{"compound": "interstitial F at an asymmetric Σ75 (3 -4 0)/(2 -11 10) GB in fcc Cu, 52.2°", "system": "MLIP stability rank 2/62 (rank 1 most stable), solute coverage 1.04 atoms/nm²", "method": "RPBE", "remark": "not checked against measurements; the solute changed the boundary's structure", "binding energy relative to the solute's most stable bulk Cu site, negative when bound [eV]": -0.93}